Simulation summary

We ran a collision-limit estimate on CCSD(T)//PBE0-D3(BJ) on the gas-phase reaction AlF(OH)2 → AlF(OH) + OH (remark: not checked against measurements) and found that its log10 of the upper limit to the high-pressure-limit rate constant (s⁻¹) at 200 °C is -41.2, its log10 of the upper limit to the high-pressure-limit rate constant (s⁻¹) at 300 °C is -30.9 and its log10 of the upper limit to the high-pressure-limit rate constant (s⁻¹) at 400 °C is -23.7.
We ran r²SCAN on polar orthorhombic (Pca21) ZrO2 with Al on 3.12% of the cation sites and Ta on 3.12% of the cation sites (stress-free, one quasi-random Zr30AlTaO64 cell, single domain, axis 1 the long one and 3 along the polarization as counted from fluorite) (remark: not checked against measurements) and found that its second-order elastic constant C44 is 82 GPa, its second-order elastic constant C55 is 76 GPa and its second-order elastic constant C66 is 113 GPa.
When silicon on the nitrogen site in beta-Si3N4 (space group #176) (on the N site with 3 Si neighbours at a mean 1.73 Å, net spin 1 μB at charge 0 and 0 μB at charge -1, in a metastable form at charge -1) is calculated with HSE06 (remark: one charge is never the lowest (negative U)), the offset ΔQ of the potential energy curve minima for charge states 0 and -1 is 0.96 amu^½ Å and the maximum atomic displacement between charge states 0 and -1 is 0.14 Å.
We ran r²SCAN on an O atom (bonded to 1 In, 1 Ga and 2 Zn at 1.89 to 2.15 Å) in In-Ga-Zn oxide (amorphous, 1:1:2 metal atomic ratio) (defect-free, quenched sample 2) (remark: such values missed their lab check; a learned potential made the glass) and found that its ¹⁷O quadrupolar coupling constant C_Q is 2.45 MHz and its EFG tensor asymmetry is 0.53.